With r²SCAN, we obtain for tetragonal Cu₂La₂AsO₂Te in P4mm a density of states at the Fermi level of 0.22 per eV per atom. With r²SCAN, we obtain for trigonal In₂YBa₃O₆ in P-3m1 a density of states at the Fermi level of 0.23 per eV per atom. With r²SCAN, we obtain for tetragonal Pd₂YO₄ in I4₁/a a density of states at the Fermi level of 0.34 per eV per atom. With r²SCAN, we obtain for rhombohedral Co₂Fe₁₅Nd₂ in R-3m a density of states at the Fermi level of 0.64 per eV per atom. Calculations on SrPtSb2 in Cmcm with r2SCAN+rVV10 yield a density of states at the Fermi level of 0.30 per eV per atom. With r²SCAN, we obtain for tetragonal GaNbTa₂ in P4/mmm a density of states at the Fermi level of 0.49 per eV per atom. With r²SCAN, we obtain for tetragonal Cu₂TbGe₂ in I4/mmm a density of states at the Fermi level of 0.23 per eV per atom. Calculations on Mn6Zn2CN in P4/mmm with r²SCAN yield a density of states at the Fermi level of 0.36 per eV per atom. With r²SCAN, we obtain for orthorhombic Ga₂Ag₅Sr in Immm a density of states at the Fermi level of 0.39 per eV per atom. With r²SCAN, we obtain for CuAg5 in C2/m a density of states at the Fermi level of 0.27 per eV per atom. Calculations on tetragonal Ga₄Ir₅Mg in P4/mmm with r²SCAN yield a density of states at the Fermi level of 0.15 per eV per atom. With r²SCAN, we obtain for cubic InHfCu₂ in Fm-3m a density of states at the Fermi level of 0.30 per eV per atom. Calculations on orthorhombic Ga₃VTi₂ in Immm with r²SCAN yield a density of states at the Fermi level of 0.50 per eV per atom. With r²SCAN, we obtain for tetragonal Zn₂Cu₄TiSc in P4/mmm a density of states at the Fermi level of 0.49 per eV per atom. Calculations on Cu6TiTaS8 in P-4m2 with r²SCAN yield a density of states at the Fermi level of 0.64 per eV per atom. With r2SCAN+rVV10, we obtain for hexagonal Mo₃K₂As₃ in P-6m2 a density of states at the Fermi level of 0.35 per eV per atom. Calculations on hexagonal NiHf₂P₂ in P6₃/mmc with r²SCAN yield a density of states at the Fermi level of 0.14 per eV per atom. Calculations on BaMgAg in Pnma with r²SCAN yield a density of states at the Fermi level of 0.76 per eV per atom. With r²SCAN, we obtain for orthorhombic PtVTi₂ in Ama2 a density of states at the Fermi level of 0.81 per eV per atom. With r2SCAN+rVV10, we obtain for rhombohedral Bi₄SnLa₈Te₃ in R-3m a density of states at the Fermi level of 0.33 per eV per atom. Calculations on tetragonal Ru₂Mg₅Ce in P4₂/ncm with r²SCAN yield a density of states at the Fermi level of 0.35 per eV per atom. With r2SCAN+rVV10, we obtain for rhombohedral SnBi₃Ag₃Se₈ in R-3m a density of states at the Fermi level of 0.015 per eV per atom. With r²SCAN, we obtain for orthorhombic PtPd₂V₂ in Cmmm a density of states at the Fermi level of 0.80 per eV per atom. With r²SCAN, we obtain for Y4FeGa6Ge6 in Im-3m a density of states at the Fermi level of 0.31 per eV per atom. With r²SCAN, we obtain for tetragonal PdRh₃Mg₄ in I4/mmm a density of states at the Fermi level of 0.43 per eV per atom. Calculations on tetragonal Sn₃ZnPt₄Y₂ in P-4m2 with r²SCAN yield a density of states at the Fermi level of 0.48 per eV per atom. Calculations on monoclinic In₈Au₃Ba₃ in C2/m with r²SCAN yield a density of states at the Fermi level of 0.47 per eV per atom. Calculations on rhombohedral PtY₆O₁₂ in R-3 with r²SCAN yield a density of states at the Fermi level of 0.21 per eV per atom. Calculations on tetragonal AuPt₂Ca₃ in P4/mmm with r²SCAN yield a density of states at the Fermi level of 0.30 per eV per atom. With r²SCAN, we obtain for tetragonal Ga₄Zn₃La in P4/mmm a density of states at the Fermi level of 0.18 per eV per atom. With r²SCAN, we obtain for monoclinic NbTa₂Ti₃C₆ in C2/m a density of states at the Fermi level of 0.29 per eV per atom. With r²SCAN, we obtain for tetragonal Ga₂WNb₂ in P4/mbm a density of states at the Fermi level of 0.31 per eV per atom.